Q: What does r²SCAN give for In at the coincidence interface of Cu(111) with N-terminated WC-type TaN(0001) (one solute atom per 0.66 nm², matched at 4:3 surface cells, rotated by 30°, TaN strained by -0.6% and -0.6%) (remark: not checked against measurements; an idealized interface, with no sites tried inside the TaN; the fracture surfaces are metastable)?
A: The solute free-surface segregation energy, Cu fracture surface vs bulk Cu substitutional site (negative if favourable) is -1.24 eV.

Task: estimate the r²SCAN result for Pb solute atom in the Σ9 (221)/[11̄0] symmetric tilt GB of face-centred cubic Cu (1 solute atom per 0.77 nm²) (remark: not checked against measurements).
Answer: ΔE_seg,FS from substitutional bulk Cu, solute in as-cleaved position, negative if bound -2.33 eV

Task: estimate the r²SCAN result for Ru impurity at the coincidence-matched Cu(111)/Ta(110) (bcc) heterointerface (one solute per 0.78 nm² of interface, lattice-matched at 14:10 surface cells with a 10.2° twist, mismatch strain of 3.1% and -2.7% taken up by Ta) (remark: not checked against measurements; an idealized interface, with no sites tried inside the Ta; the conductor would break within itself first).
Answer: segregation energy E_seg^surf for the Ta free surface exposed by fracture, measured from a substitutional bulk Cu site (< 0 if bound) -1.26 eV

Task: estimate the r²SCAN result for aluminum segregated at the Cu(111)∥Mo(110) coincidence interface (one solute per 1.11 nm² of interface, lattice-matched at 10:8 surface cells with a 5.3° twist, mismatch strain of 0.3% and -1.7% taken up by Mo) (remark: not checked against measurements; an idealized interface, with no sites tried inside the Mo; the conductor would break within itself first).
Answer: segregation energy E_seg^surf for the Mo free surface exposed by fracture, measured from a substitutional bulk Cu site (< 0 if bound) 0.35 eV